crystal  symmetry  system  functional  HSE06 ionization potential [eV]  electron affinity χ of the lowest-energy surface calculated with HSE06 [eV]
Ba2CuMgO2TeF  P4/nmm, tetragonal  (001) surface  HSE06, as a correction to r²SCAN+rVV10  1.48  -0.63